Simulation summary

Compound & System & Theory & Remark & Surface reaction barrier from the adsorbed reactant, E_act [eV] & ETS − E(separated reactants) [eV] & Reverse activation energy from the adsorbed products [eV] & Overall energy barrier including desorption (largest rise from any state to a later one) [eV] \\
\hline
amorphous InGaZnO4 with 6.9 OH/nm² & reaction O-SnMe3* + H2O → O-SnMe2(OH)* + CH4 (co-reactant's ligand exchange; following O-H* + SnMe4 → O-SnMe3* + CH4; the grafted Sn is bonded to one O of the surface), 1.16 nm² cell & ωB97M-V//r2SCAN+rVV10 & r2SCAN+rVV10 missed its lab check on barriers; a lower path may exist; one patch of a glass that a learned potential made & 1.84 & 1.05 & 2.00 & 1.84 \\